Calculated properties

## Ti3TaC2 (titanium tantalum carbide) (space group R-3m), Ge_C (next to 6 Ti), 1 in 8
r²SCAN results
lattice constant a: 6.303 Å
lattice constant c: 14.55 Å
mean distance from the doped site to its 6 nearest neighbours: 2.370 Å
change in volume per atom: 4.009 %